First-principles data

formula; symmetry; functional; theoretical minimum direct energy gap [eV]
RbLiZnO2; I-4m2; DFT-HSE06; 3.971